First-principles data

pristine wurtzite ZnO(101̄0), C atom (in C9H21O3Ti; bonded to H, O and 2 C; C-O 1.44 Å, C-C 1.51 to 1.52 Å; one of 2 alike) of the adsorbed product of the step Ti(OiPr)4 → Ti(OiPr)3* + OiPr*, adsorption density 0.75 nm⁻²
functional: HSE06 ΔSCF on r²SCAN+rVV10 geometries
remark: its lab check passed, but had no case like this; the product may have lower forms
core-level C 1s binding energy (from the vacuum level of the adsorbate-free surface, calibrated to one measured line): 291.49 eV

bare Mo(110) surface, C atom (bonded to 3 H and C; one of 8 alike) of intact adsorbed Hf(NEt2)4, adsorption density 0.65 nm⁻²
functional: RPBE ΔSCF on r²SCAN+rVV10 geometries
remark: its lab check passed, but had no case like this
core-level C 1s binding energy (from the Fermi level, calibrated to one measured line): 284.97 eV

clean monoclinic HfO₂(001) slab, C atom (bonded to 3 H and C; one of 2 alike) of intact adsorbed iPrOH, adsorption density 0.95 nm⁻²
functional: PBEsol ΔSCF on r²SCAN+rVV10 geometries
remark: its lab check passed, but had no case like this; the surface is metastable, as it has a lower form; at best metastable, as a reacted form is lower; a bond of the surface opens
core-level C 1s binding energy (from the vacuum level of the adsorbate-free surface, calibrated to one measured line): 290.62 eV

bare W(110), C atom (bonded to 2 H and 2 C; C-C 1.51 to 1.52 Å) of intact adsorbed BuSH, coverage 0.88 per nm²
functional: RPBE ΔSCF on r²SCAN+rVV10 geometries
remark: its lab check passed, but had no case like this; at best metastable, as a reacted form is lower
core-level C 1s binding energy (from the Fermi level, calibrated to one measured line): 284.93 eV

trimethylsilylated α-cristobalite SiO₂(101) (2.4 OSiMe3/nm², 2.4 OH/nm²), C atom (in a molecule with no bond to the surface; bonded to 2 H and 2 C) of intact adsorbed EtCOOH, adsorption density 0.61 nm⁻²
functional: PBEsol ΔSCF on r²SCAN+rVV10 geometries
remark: its lab check passed, but had no case like this; one of several forms of this termination; at best metastable, as a reacted form is lower
core-level C 1s binding energy (from the vacuum level of the adsorbate-free surface, calibrated to one measured line): 290.41 eV

TiN(111), with a full layer of NH in the places of the next N, C atom (bonded to 3 F and C; C-F 1.34 to 1.37 Å, C-C 1.49 Å) of intact adsorbed hexafluoroacetylacetone (enol), coverage 1.08 per nm²
functional: PBEsol ΔSCF on r²SCAN+rVV10 geometries
remark: its lab check passed, but had no case like this; an idealized termination; a bond of the surface opens
core-level C 1s binding energy (from the Fermi level, calibrated to one measured line): 292.14 eV

clean monoclinic ZrO₂(1̄11) slab, C atom (bonded to 3 H and Al, and to Zr of the surface) of intact adsorbed AlMe2Cl, adsorption density 0.75 nm⁻²
functional: r²SCAN ΔSCF on r²SCAN+rVV10 geometries
remark: its lab check passed, but had no case like this
core-level C 1s binding energy (from the vacuum level of the adsorbate-free surface, calibrated to one measured line): 288.57 eV

bare GaN(10-10), C atom (bonded to H and 2 C, and to Ga of the surface) of intact adsorbed acetylacetone (enol), coverage 1.01 per nm²
functional: r²SCAN ΔSCF on r²SCAN+rVV10 geometries
remark: its lab check passed, but had no case like this; at best metastable, as a reacted form is lower
core-level C 1s binding energy (from the vacuum level of the adsorbate-free surface, calibrated to one measured line): 289.23 eV

amorphous Al₂O₃ surface at a coverage of 7.2 OH per nm², C atom (in a molecule with no bond to the surface; bonded to H, 2 C and Hf; one of 10 alike) of intact adsorbed HfCp2Me2, adsorption density 0.90 nm⁻²
functional: PBEsol ΔSCF on r²SCAN+rVV10 geometries
remark: its lab check passed, but had no case like this; one small patch, and a learned potential made the glass; the surface is metastable, as it has a lower form
core-level C 1s binding energy (from the vacuum level of the adsorbate-free surface, calibrated to one measured line): 289.31 eV

clean (111)-oriented Cu₂O surface, C atom (bonded to 3 H and C; one of 2 alike) of intact adsorbed Ru(EtCp)2, adsorption density 0.81 nm⁻²
functional: HSE06 ΔSCF on r²SCAN+rVV10 geometries
remark: its lab check passed, but had no case like this; another termination may be more stable; the surface is metastable, as it has a lower form
core-level C 1s binding energy (from the vacuum level of the adsorbate-free surface, calibrated to one measured line): 290.05 eV

bare Ir(111), C atom (bonded to H and 2 C, and to Ir of the surface; C-C 1.48 to 1.51 Å, C-surface Ir 2.10 Å; one of 2 alike) of intact adsorbed (1,3-cyclohexadiene)(methylcyclopentadienyl)iridium, coverage 0.98 per nm²
functional: r²SCAN ΔSCF on r²SCAN+rVV10 geometries
remark: its lab check passed, but had no case like this; partly dissociated, with a bond stretched by over 18%
core-level C 1s binding energy (from the Fermi level, calibrated to one measured line): 283.57 eV

bare Ta(110) surface, C atom (in C4F2; bonded to C, and to 4 Ta of the surface) of reacted hexafluorobutadiene (split into 4 × F (on Ta) and C4F2 (on Ta)), adsorption density 0.81 nm⁻²
functional: RPBE ΔSCF on r²SCAN+rVV10 geometries
remark: its lab check passed, but had no case like this; other products may be lower
core-level C 1s binding energy (from the Fermi level, calibrated to one measured line): 283.10 eV

amorphous Si₃N₄ with areal densities of 4.3 × 10¹⁴ NH₂/cm² and 4.3 × 10¹⁴ NH/cm², C atom (in a molecule with no bond to the surface; bonded to 3 H and C) of intact adsorbed EtOH, adsorption density 0.86 nm⁻²
functional: HSE06 ΔSCF on r²SCAN+rVV10 geometries
remark: its lab check passed, but had no case like this; one small patch, and a learned potential made the glass; the surface is metastable, as it has a lower form
core-level C 1s binding energy (from the vacuum level of the adsorbate-free surface, calibrated to one measured line): 289.32 eV